Crystal	Symmetry	Method	Result
HfGeO4	Cmmm, No. 65	GW (G0W0 from LDA)	calculated smallest direct gap 3.334 eV
cesium telluride (Cs2Te)	P6_3/mmc, No. 194	DFT-PBE	volume 50.5 Å³ per atom